1. reaction MoCp2Cl2* → MoCp2Cl* + Cl* on Mo(110) precovered with 14.3 Zn per nm², in-plane cell area 1.75 nm²: rev-vdW-DF2 (remark: this method missed its lab check on clean surfaces' barriers) activation barrier from the adsorbed reactant 0.15 eV, energy of the transition state relative to the gas-phase reactant -1.07 eV
2. *H2O → *OH + *H on CH2CHCH2*-precovered Ir(111), 2.9 CH2CHCH2* nm⁻², in-plane cell area 1.03 nm²: optB88-vdW//rev-vdW-DF2 (remark: the same calculation in rev-vdW-DF2 missed its lab check on clean surfaces' barriers) activation barrier from the adsorbed reactant 0.66 eV, reverse activation barrier from the separately adsorbed products 0.67 eV
3. bond-breaking step Si2H6* → SiH3SiH2* + H* on fluorine-precovered ruthenium (0001), 11.8 F nm⁻², in-plane cell area 1.02 nm²: rev-vdW-DF2 (remark: this method missed its lab check on clean surfaces' barriers; it may split as it lands; the barrier may be too high, as the path starts above the reactants' lowest state; an earlier saddle may be higher) activation barrier from the adsorbed reactant 0.82 eV
4. decomposition step of surface-bound cyclic C(CH2CH3)CH(O)CHCHCH to cyclic C(CHCH3)CH(O)CHCHCH plus adsorbed H on Rh(100): optB88-vdW//rev-vdW-DF2 (remark: the same calculation in rev-vdW-DF2 missed its lab check) activation barrier from the adsorbed reactant 0.52 eV